HSE06 hybrid DFT gives YCuZn (space group #63) (remark: doubtful: it includes the strain energy of another functional's geometry) a formation energy of -0.3 eV per atom.
PET-OMat-S (machine-learned potential) gives Zr2AuGa (space group #123) a formation energy of -0.5 eV per atom.
r2SCAN meta-GGA predicts that Cd2ZnF6 (space group #164) has a formation energy of -2.4 eV per atom.
MACE-MPA-0 (machine-learned potential) gives Ti2GeC (space group #160) a formation energy of -0.8 eV per atom.